Ba4Zr3TaO12 (Im-3m, #229) by LDA => E_f -3.60 eV atom⁻¹
Ag3CuAl8 (C222, #21) by PET-OMAD-S (machine-learned potential) => volume 16.6 Å³ per atom
Mn7SnO12 (R-3, #148) by PBE+U => volume 10.7 Å³ per atom
AsTe (P6_3/mmc, #194), initially wurtzite by r2SCAN+D3(BJ) => E_f 0.36 eV atom⁻¹
Al2TeSe, nanosheet by PBEsol (remark: doubtful) => CBM depth below vacuum 3.75 eV
alpha-CsSnI3, under biaxial strain of -2.4% in the (111) plane by PBEsol (remark: doubtful) => strain energy Es 3.469 meV/atom
L12 YAl3 by r2SCAN => bulk elastic modulus 81 GPa
Ti2RhAl3 (Pmm2, #25) by PBEsol => average DOS within approximately ±0.4 eV of the Fermi level 0.757 states/eV per atom